formula & symmetry & functional & formation energy [eV/atom] \\
\hline
LaCeIr$_2$Ga$_6$ & Amm2 & rMS-RPBEl & -0.7 \\